(11-2)-oriented Rh2Er5O12 surface [C2/m] by r2SCAN -> work function 5.31 eV